First-principles data

Within hybrid DFT (HSE06), Cu<sub>7</sub>Sn (space group Fm-3m, no. 225) is found to have a theoretical band gap of 0.00 eV.